Compound & Functional & Remark & Trap level E_t − E_v (+/0) [eV] & Trap depth E_c − E_t (+/0) [eV] & Vacuum-referenced (+1/0) charge transition level [eV] & Trap level E_t − E_v (0/-) [eV] & Trap depth E_c − E_t (0/-) [eV] & Vacuum-referenced (0/-1) charge transition level [eV] \\
\hline
N on S's site in free-standing monolayer 1T-PtS2 & rev-vdW-DF2 & such values missed their lab check & -0.05 & 1.81 & -6.61 & 1.55 & 0.21 & -5.01 \\